1. Ag12CuAu (Cmmm, #65), +1% uniaxial strain along [100]: DFT-PBEsol average volume per atom 16.3 Å³ per atom
2. In5N4P (R3m, #160), -1% uniaxial strain along [11-20]: DFT-r2SCAN average volume per atom 17.3 Å³ per atom
3. ZrGeSi4N8 (I-4, #82): GFN1-xTB (tight binding) wavenumber of the lowest-lying optical phonon at the Brillouin zone centre (negative if imaginary) 82.49 1/cm
4. PtCuF6 (R-3, #148), at 4 GPa: DFT-r2SCAN (remark: doubtful: the cells may be in different spin or electronic states, so their differences needn't come from the stated change) density of states within about 0.2 eV of the Fermi energy 0.643 states/eV per atom
5. ordered Ge0.25Si0.75O2 (Cmmm, #65), on the lattice of SnSi3O8: TM theoretical band gap Eg 2.92 eV
6. Cr3NiP4 (Pm, #6): DFT-r2SCAN magnetization M 0.28 μ_B/atom
7. Sc3CAs (Cmcm, #63): PET-OMat-S (machine-learned potential) (remark: without LO-TO splitting) highest Γ-point phonon frequency 515 1/cm
8. α-alane (AlH3), at 15 GPa: DFT-r2SCAN harmonic average of the effective mass of holes over crystal directions 0.832 m_e